First-principles data

At the DFT-r2SCAN level, Mn3Fe (Pmmm) shows a 3d-projected local density of states at the Fermi level per eV per manganese atom of 0.44 and a 3d-projected local density of states at the Fermi level per eV per iron atom of 0.71.
According to DFT-r2SCAN, Rh₄Pd₅Si₄ (#87) has a 4d-projected local density of states at the Fermi level per eV per rhodium atom of 0.86, a 4d-projected local density of states at the Fermi level per eV per palladium atom of 0.30 and a 3p-projected local density of states at the Fermi level per eV per silicon atom of 0.32.
According to DFT-r2SCAN, NiGaSb (#216) has a 3d-projected local density of states at the Fermi level per eV per nickel atom of 0.40, a 4s-projected local density of states at the Fermi level per eV per gallium atom of 0.14, a 4p-projected local density of states at the Fermi level per eV per gallium atom of 0.13, a 5s-projected local density of states at the Fermi level per eV per antimony atom of 0.070 and a 5p-projected local density of states at the Fermi level per eV per antimony atom of 0.22.
At the DFT-r2SCAN level, Y₂Mg (#123) shows a 4d-projected local density of states at the Fermi level per eV per yttrium atom of 1.16.